formula  symmetry  method  result
Ho2CuB4O10  P2_1/c  r2SCAN shifted to the HSE06 gap  refractive index at 589 nm (along b) 1.78; refractive index at 589 nm (at 14° from a) 1.83; refractive index at 589 nm (at 14° from c) 1.84
PuTaN3  Pnma  r2SCAN shifted to the HSE06 gap  refractive index at 589 nm (along a) 4.13; refractive index at 589 nm (along b) 4.09; refractive index at 589 nm (along c) 4.39
C32H20Co2N2O8  C2/m  r2SCAN+rVV10 shifted to the HSE06 gap  refractive index at 589 nm (along b) 1.73; refractive index at 589 nm (at 17° from a) 1.92; refractive index at 589 nm (at 39° from c) 2.19
Sr8V6O19  C2  r2SCAN+U shifted to the HSE06 gap  refractive index at 589 nm (at 45° from a) 2.16; refractive index at 589 nm (at 45° from c) 2.85; refractive index at 589 nm (along b) 3.45
Na2HfTe3O12  R-3m  r2SCAN shifted to the HSE06 gap  refractive index at 589 nm (across c) 1.78; refractive index at 589 nm (along c) 1.84
Sr4VMoO8  C2/m  r2SCAN+U shifted to the HSE06 gap  refractive index at 589 nm (at 45° from c) 1.72; refractive index at 589 nm (along b) 2.15; refractive index at 589 nm (at 45° from a) 2.46
CuCo3(PO4)4  Pm  r2SCAN+U shifted to the HSE06 gap  refractive index at 589 nm (at 23° from a) 2.05; refractive index at 589 nm (at 5° from b) 2.37; refractive index at 589 nm (at 26° from c) 3.10
Cu2C5NH4SBr  Pc  r2SCAN shifted to the HSE06 gap  refractive index at 589 nm (at 32° from a) 1.98; refractive index at 589 nm (at 28° from c) 2.15; refractive index at 589 nm (along b) 2.38